We ran r²SCAN+rVV10 on rhombohedral MoRuCoSi3 (space group No. 160) and found that its density of states within about 0.4 eV of the Fermi level is 0.332 states/eV per atom.
When a neutral zirconium vacancy (V_Zr) (next to 3 Mg, 12 Ni and 1 Zr) in monoclinic MgZr3Ni8 (space group No. 8) (36 atoms per supercell) is calculated with DFT-LDA, the density of states within about 0.4 eV of the Fermi level is 0.823 states/eV per atom.
We ran r2SCAN meta-GGA on lithium on the magnesium site (Li_Mg) (site 1 of 2) in tetragonal Mg3Pt12Au (space group No. 123) (1-in-6 replacement) and found that its density of states within about 0.4 eV of the Fermi level is 0.764 states/eV per atom.
When gallium on the aluminum site (Ga_Al) (site 4 of 4) in rhombohedral Ag3Al4 (space group No. 160) (1-in-16 replacement) is calculated with DFT (PBEsol) (remark: doubtful), the density of states within about 0.4 eV of the Fermi level is 0.287 states/eV per atom.